DFT results

With PBEsol on HSE06 geometries, we obtain for substitutional technetium on the magnesium site in MgO (magnesium oxide) (charge +3, spin 1, about D4h symmetry, nucleus: Mg with 6 O at 2.03 to 2.18 Å, 3.06 Å from the atom with the most spin, mean of 8 alike) a ²⁵Mg NQCC of -2.65 MHz and a Voronoi atomic spin population ρ of 0.005 electrons. With PBEsol ΔSCF on r2SCAN geometries, we obtain for an added O atom (bonded to 4 Ta at 2.04 to 2.10 Å; 3.3 Å into the electrode from the electrode's outer plane) at interstitial O (3.3 Å into the electrode from the electrode's outer plane) in a stack of TaN(001)/a-SiO2/TaN(001) stack with 4.0 extra O atoms per nm² (remark: atoms' shifts narrowly missed their lab check; one small model of the interface; includes a wider rearrangement of the stack) an O 1s XPS peak position in binding energy (EF = 0, calibrated to one measured peak) of 531.47 eV.